Task: estimate the DD-PBE0 on HSE06 geometries result for the Ti–Zr complex (Ti$_{Hf}$–Zr$_{Hf}$) in monoclinic hafnium oxide [No. 14] (charge +1, spin 1/2, about C1 symmetry, nucleus: Hf with 7 O at 2.03 to 2.27 Å, 2.27 Å from the atom with the most spin).
Answer: net unpaired spin inside the atomic Voronoi polyhedron -0.010 electrons